Simulation summary

compound  space group  method  2p orbital population per B atom (occupied states)  barycentre of the filled part of the B 2p band referenced to the valence band edge Ev [eV]  2p orbital population per O atom (occupied states)  barycentre of the filled part of the O 2p band referenced to the valence band edge Ev [eV]
YbSc₃(BO₃)₄  No. 2  DFT (r2SCAN)  1.0  -4.65  4.9  -2.91